First-principles data

Al9 La1 Ni2 [I41/amd, #141] / DFT-r2SCAN / average QTAIM atomic volume of La: 22.4 Å^3 / average QTAIM atomic volume of Ni: 23.4 Å^3 / average QTAIM atomic volume of Al: 13.8 Å^3
Ba1 Bi2 Pd2 [P4/nmm, #129] / r²SCAN+rVV10 / average QTAIM atomic volume of Ba: 27.1 Å^3 / average QTAIM atomic volume of Pd: 23.3 Å^3 / average QTAIM atomic volume of Bi: 28.3 Å^3
Ta3Pt2N [P4132] / DFT-r2SCAN / average QTAIM atomic volume of Ta: 12.8 Å^3 / average QTAIM atomic volume of Pt: 18.9 Å^3 / average QTAIM atomic volume of N: 9.8 Å^3
ordered NaI0.5Cl0.5 [R-3m, #166] / r²SCAN+rVV10 / average QTAIM atomic volume of Na: 9.7 Å^3 / average QTAIM atomic volume of I: 50.6 Å^3 / average QTAIM atomic volume of Cl: 37.9 Å^3
Al1 Fe6 V5 [Immm, #71] / DFT-r2SCAN / average QTAIM atomic volume of V: 10.5 Å^3 / average QTAIM atomic volume of Fe: 15.0 Å^3 / average QTAIM atomic volume of Al: 8.2 Å^3
Ba6As3P [P21/c] / r²SCAN+rVV10 / average QTAIM atomic volume of Ba: 33.4 Å^3 / average QTAIM atomic volume of As: 51.8 Å^3 / average QTAIM atomic volume of P: 43.9 Å^3
Ac2 Se6 Tl2 Zr1 [C2/m, #12] / r²SCAN+rVV10 / average QTAIM atomic volume of Tl: 32.6 Å^3 / average QTAIM atomic volume of Ac: 25.9 Å^3 / average QTAIM atomic volume of Zr: 13.9 Å^3 / average QTAIM atomic volume of Se: 37.6 Å^3
Bi3 Ca2 In2 [C2/m, #12] / r²SCAN+rVV10 / average QTAIM atomic volume of Ca: 16.3 Å^3 / average QTAIM atomic volume of In: 28.9 Å^3 / average QTAIM atomic volume of Bi: 46.6 Å^3